Simulation summary

Al$_3$Sc in Pm$\bar{3}$m, #221, freestanding 1.89 nm (111) film, slab of 8 atomic layers, ordered H adlayer (3.5 atoms/nm²) on the top surface, 300 K, transport along [10$\bar{1}$]
functional: RPBE on rescaled r²SCAN geometries
remark: not checked against measurements
ballistic conductance per unit width at E − E$_F$ = -0.2 eV: 9.88 G₀/nm
ballistic conductance per unit width at E − E$_F$ = -0.1 eV: 8.92 G₀/nm
ballistic conductance per unit width at E − E$_F$ = +0.1 eV: 8.88 G₀/nm
ballistic conductance per unit width at E − E$_F$ = +0.2 eV: 8.76 G₀/nm

Ru in P6$_3$/mmc, #194, freestanding 0.64 nm (0001) film, slab of 3 atomic layers, ordered N adlayer (7.9 atoms/nm²) on the top surface, 300 K, transport along [1$\bar{1}$00]
functional: r2SCAN meta-GGA
remark: not checked against measurements
ballistic conductance per unit width at E − E$_F$ = -0.2 eV: 11.5 G₀/nm
ballistic conductance per unit width at E − E$_F$ = -0.1 eV: 12.5 G₀/nm
ballistic conductance per unit width at E − E$_F$ = +0.1 eV: 11.9 G₀/nm
ballistic conductance per unit width at E − E$_F$ = +0.2 eV: 11.7 G₀/nm

NiSi$_2$ in Fm$\bar{3}$m, #225, freestanding 3.11 nm (111) film, 30 atomic layers thick, terminated on each side by Si 0.78 Å above the next Ni plane before relaxation, current in the [1$\bar{2}$1] direction at 300 K
functional: PBEsol on rescaled r²SCAN geometries
remark: not checked against measurements
ballistic conductance per unit width at E − E$_F$ = -0.2 eV: 17.8 G₀/nm
ballistic conductance per unit width at E − E$_F$ = -0.1 eV: 18.9 G₀/nm
ballistic conductance per unit width at E − E$_F$ = +0.1 eV: 20.6 G₀/nm
ballistic conductance per unit width at E − E$_F$ = +0.2 eV: 22.9 G₀/nm

RuAl in Pm$\bar{3}$m, #221, freestanding 1.04 nm (100) film, thickness 7 atomic layers, two Al-terminated surfaces, plus an ordered top-side H adlayer, areal density 5.6 at./nm², T = 300 K, I ∥ [011]
functional: RPBE on rescaled r²SCAN geometries
remark: not checked against measurements
ballistic conductance per unit width: 10.8 G₀/nm
ballistic conductance per unit area: 0.788 ×10¹⁵ S/m²
area-normalized ballistic conductance relative to bulk: 0.594
conductivity ratio σ/σ$_{bulk}$ assuming equal, constant relaxation times: 0.507
G$_{bal}$/G$_{bal}$,clean along the same crystal direction: 1.09